First-principles data

HSE06 run on β-CrPO4 (Cmcm) finished: net spin moment = 0.00 Bohr magnetons per atom
derived from r2SCAN and from the RPA on formation and cohesion (on r2SCAN's orbitals) run on C49 HfSi2 finished: RPA–DFT formation energy discrepancy = 0.082 eV per atom
r2SCAN run on ZnFeMn6N2 (P4/mmm, tetragonal) finished: E_f = -0.32 eV per atom
r2SCAN run on Ni12Fe17 (I-43m, cubic) finished: net spin moment = 1.99 Bohr magnetons per atom